Compound; Space group; Case; Method; net magnetic moment μ [μB per atom]
NiZrF6; Fm-3m, cubic; +1.5% (001) biaxial strain; DFT (r2SCAN); 0.25